Crystal, Space group, Functional, Bulk modulus K [GPa], experimental value
C2 Mo1 Ta1, P4/mmm, PET-MAD-S 1.6 (machine-learned potential), 283, -
wurtzite AlSb, -, DFT (LDA), 57, "AlSb (zincblende, F-43m): bulk modulus 58 GPa"
ordered Ga₀.₆₂₅In₀.₃₇₅N, P3m1, PET-OMat-S (machine-learned potential), 142, -
PtPdGeSi, P21/m, MACE-MPA-0 (machine-learned potential), 141, -
Bi1 Ca6 Na2 O12 Sb1, R3̄, SevenNet-l3i5 (machine-learned potential), 80, -
SnGeBi4Se8, C2/m, rVV10, 40, -
Mn2Re2O7, Fd-3m, PET-OMat-S (machine-learned potential), 165, -
Ag1 Au1 Sn1, I4/mmm, MACE-MPA-0 (machine-learned potential), 66, -